Calculated properties

formula; space group; system; method; result
Rh4Ir4Pt; I4/mmm; 193Ir Mössbauer spectrum; r²SCAN; "nuclear quadrupole splitting of Ir -0.36 mm/s; principal component of the electric field gradient at the iridium site -2.33 ×10²¹ V/m²; EFG asymmetry parameter η at the Ir site 0.06"
Ni4AuAl5; P4/mmm; 197Au Mössbauer spectrum; r²SCAN; "nuclear quadrupole splitting of Au 0.42 mm/s; principal component of the electric field gradient at the gold site 4.00 ×10²¹ V/m²; EFG asymmetry parameter η at the Au site 0.00"
AuAlBr5; C2/c; 197Au Mössbauer spectrum; r2SCAN+rVV10; "nuclear quadrupole splitting of Au 1.43 mm/s; principal component of the electric field gradient at the gold site 11.7 ×10²¹ V/m²; EFG asymmetry parameter η at the Au site 0.99"
La2Ir3AuSi4; P-4m2; 197Au Mössbauer spectrum; r²SCAN; "nuclear quadrupole splitting of Au 0.90 mm/s; principal component of the electric field gradient at the gold site 8.53 ×10²¹ V/m²; EFG asymmetry parameter η at the Au site 0.00"
Sc3Ni8Au; R3m; 197Au Mössbauer spectrum; r²SCAN; "nuclear quadrupole splitting of Au 0.16 mm/s; principal component of the electric field gradient at the gold site 1.46 ×10²¹ V/m²; EFG asymmetry parameter η at the Au site 0.00"
HfTaCo2Ir2Zn2; P-4m2; 193Ir Mössbauer spectrum; r²SCAN; "nuclear quadrupole splitting of Ir -0.24 mm/s; principal component of the electric field gradient at the iridium site -1.49 ×10²¹ V/m²; EFG asymmetry parameter η at the Ir site 0.47"
BaRhAuBi2; P21/m; 197Au Mössbauer spectrum; r2SCAN+rVV10; "nuclear quadrupole splitting of Au -0.53 mm/s; principal component of the electric field gradient at the gold site -4.98 ×10²¹ V/m²; EFG asymmetry parameter η at the Au site 0.16"
IrCu2Zn2; C2/c; 193Ir Mössbauer spectrum; r²SCAN; "nuclear quadrupole splitting of Ir 1.28 mm/s; principal component of the electric field gradient at the iridium site 8.01 ×10²¹ V/m²; EFG asymmetry parameter η at the Ir site 0.45"
Mg2Pd2Au; C2/m; 197Au Mössbauer spectrum; r²SCAN; "nuclear quadrupole splitting of Au 1.79 mm/s; principal component of the electric field gradient at the gold site 15.7 ×10²¹ V/m²; EFG asymmetry parameter η at the Au site 0.69"
Pd2Cu5Au2; C2/m; 197Au Mössbauer spectrum; r²SCAN; "nuclear quadrupole splitting of Au 0.52 mm/s; principal component of the electric field gradient at the gold site 4.33 ×10²¹ V/m²; EFG asymmetry parameter η at the Au site 0.88"
Ag4Au2Sn3; C2/m; 197Au Mössbauer spectrum; r²SCAN; "nuclear quadrupole splitting of Au 1.34 mm/s; principal component of the electric field gradient at the gold site 12.7 ×10²¹ V/m²; EFG asymmetry parameter η at the Au site 0.05"
Sc3Au2Al3; P-62m; 197Au Mössbauer spectrum; r²SCAN; "nuclear quadrupole splitting of Au 1.67 mm/s; principal component of the electric field gradient at the gold site 15.7 ×10²¹ V/m²; EFG asymmetry parameter η at the Au site 0.00"
SrLa2Ir; R-3m; 193Ir Mössbauer spectrum; r²SCAN; "nuclear quadrupole splitting of Ir -0.55 mm/s; principal component of the electric field gradient at the iridium site -3.56 ×10²¹ V/m²; EFG asymmetry parameter η at the Ir site 0.00"
Nb6MoIr; Amm2; 193Ir Mössbauer spectrum; r²SCAN; "nuclear quadrupole splitting of Ir 0.63 mm/s; principal component of the electric field gradient at the iridium site 3.81 ×10²¹ V/m²; EFG asymmetry parameter η at the Ir site 0.65"
ScZr2NiIr2Al3; Amm2; 193Ir Mössbauer spectrum; r²SCAN; "nuclear quadrupole splitting of Ir 6.14 mm/s; principal component of the electric field gradient at the iridium site 39.8 ×10²¹ V/m²; EFG asymmetry parameter η at the Ir site 0.05"
HfIr4Zn2Ga; P4/mmm; 193Ir Mössbauer spectrum; r²SCAN; "nuclear quadrupole splitting of Ir 0.51 mm/s; principal component of the electric field gradient at the iridium site 3.25 ×10²¹ V/m²; EFG asymmetry parameter η at the Ir site 0.29"